## VMoF6 (R-3, no. 148)
r2SCAN+U results
volume per atom: 13 Å³ per atom